Calculated properties

When a Ga atom occupying a C lattice site (Ga<sub>C</sub>) in 4H-SiC [P6<sub>3</sub>mc, hexagonal] (4H polytype, C(h) site, neutral charge state, 1 unpaired electron) is calculated with r2SCAN + T-matrix (remark: not checked against measurements; leaves out scattering by the defect's spin or reorientation; rough, as its electronic state depends on the k-points), the lowest phonon scattering resonance frequency (sharp or broad) from phase-shift analysis is 4.3 THz.
When F in an interstitial position (F<sub>i</sub>) in MgO (net charge -1 e) is calculated with HSE06 (partly with r2SCAN force constants) + T-matrix (remark: not checked against measurements; the defect's scattering is probably a little low; a charged defect's resonance can depend on the cell's size), the lowest phonon scattering resonance frequency (sharp or broad) from phase-shift analysis is 2.2 THz.
We ran HSE06 (partly with r2SCAN force constants) + T-matrix on Pd in an interstitial position (Pd<sub>i</sub>) in Si (uncharged) (remark: not checked against measurements; rough, as an atom is too loosely held to be harmonic) and found that its lowest phonon scattering resonance frequency (sharp or broad) from phase-shift analysis is 1.1 THz.
When an Ir atom occupying a Si lattice site (Ir<sub>Si</sub>) in beta-Si<sub>3</sub>N<sub>4</sub> (net charge +1 e) is calculated with r2SCAN + T-matrix (remark: not checked against measurements; the defect's scattering is probably a little low; a charged defect's resonance can depend on the cell's size; this method makes the pure crystal's conductivity far too high), the lowest phonon scattering resonance frequency (sharp or broad) from phase-shift analysis is 2.5 THz.